First-principles data

Crystal & System & Functional & Result \\
\hline
gaseous TeO2Br2⁻ & doublet, anion of: dibromodioxotellurium & ωB97X-D3(BJ) & zero-point energy 0.177 eV; lowest harmonic vibrational frequency 42 1/cm; highest ν_harm 866 1/cm \\
gaseous SbOCl & name: chlorooxoantimony & ωB97X-D3(BJ) & zero-point energy 0.094 eV \\